Calculated properties

Compound, Case, Theory, E_vac − E_VBM [eV]
PbI2, "sheet, +1% biaxial strain in its plane", PBE+D3(BJ), 6.44